DFT results

MgNiPt2 (P4/mmm) was studied in r2SCAN, where its ΔHf equals -0.52 eV atom⁻¹.